DFT results

formula	system	theory	remark	single-atom adsorption strength relative to the gas-phase atom (higher = more strongly bound) [eV]
single Cu adatom on a free monolayer of MoS2, with one top S in 16 missing	prior to any reaction with the substrate	r2SCAN+rVV10	this method missed its lab check	3.31